Calculated properties

Calculations on Ir8 Mn1 [I4/mmm, no. 139] with r²SCAN yield a net spin moment of 0.13 μB/atom.
Calculations on Mo2 Ru1 V3 [Cmmm, no. 65] with r²SCAN yield a net spin moment of 0.00 μB/atom.
Calculations on chromium gallium carbide [P63/mmc, no. 194] with r²SCAN yield a net spin moment of 0.00 μB/atom.
Calculations on La3SiSb [Cmmm] with r2SCAN+rVV10 yield a net spin moment of 0.00 μB/atom.
With r²SCAN, we obtain for S4 Si1 Sr3 [Pmmm, no. 47] a net spin moment of 0.00 μB/atom.
Calculations on Sb1 Sc5 Te5 [C2/m, no. 12] with r²SCAN yield a net spin moment of 0.00 μB/atom.
With r²SCAN, we obtain for Mg2AsF [P21/m] a net spin moment of 0.00 μB/atom.
Calculations on Ir13 Ni3 [Amm2, no. 38] with r²SCAN yield a net spin moment of 0.00 μB/atom.
With vdW-DF-cx, we obtain for Al1 Sb3 Zr2 [P-4m2, no. 115] a net spin moment of 0.00 μB/atom.
Calculations on cobalt distannide [I4/mcm, no. 140] with r²SCAN yield a net spin moment of 0.00 μB/atom.
Calculations on B2 ScRu [Pm-3m] with revTPSS yield a net spin moment of 0.00 μB/atom.
Calculations on Co1 Fe3 Ga1 [R-3m, no. 166] with r2SCAN+rVV10 yield a net spin moment of 1.83 μB/atom.
Calculations on Bi1 Mg3 Sb1 [P3m1, no. 156] with r²SCAN yield a net spin moment of 0.00 μB/atom.
With r²SCAN, we obtain for As1 S4 Tm5 [Immm, no. 71] (remark: 4f moments left out) a net spin moment of 0.00 μB/atom.
Calculations on Hf1 S1 Se2 [P21/m, no. 11] with optB86b-vdW yield a net spin moment of 0.00 μB/atom.
Calculations on barium zinc fluoride [Cmc21, no. 36] with r²SCAN yield a net spin moment of 0.00 μB/atom.
With HSE, we obtain for S1 Se3 Zn4 [R3m, no. 160] a net spin moment of 0.00 μB/atom.
With r²SCAN, we obtain for scandia [R-3c, no. 167] a net spin moment of 0.00 μB/atom.
Calculations on ZnSb2O6 [P42/mnm] with r²SCAN yield a net spin moment of 0.00 μB/atom.
With r²SCAN, we obtain for B2 Ge1 Mg1 O6 [R-3, no. 148] a net spin moment of 0.00 μB/atom.
Calculations on BaGa2Te2Se2 [Cccm] with r2SCAN+rVV10 yield a net spin moment of 0.00 μB/atom.
With HSE, we obtain for AgZn2GaSe4 [I-42m] a net spin moment of 0.00 μB/atom.
Calculations on Ba1 N2 O2 Si2 [Pbcn, no. 60] with r²SCAN yield a net spin moment of 0.00 μB/atom.
With r²SCAN, we obtain for K2LiMnH6 [Fm-3m] a net spin moment of 0.20 μB/atom.